Calculated properties

formula  space group  theory  remark  electron band mass [m_e]
ZnGePSb  Cc  MS0  doubtful  0.06
MgAl2Se4  P-42m  WC  -  0.19
cubic CaGeO₃ perovskite  -  HLE17  -  0.21
RbCuC2  P42/mmc  r2SCAN  -  0.43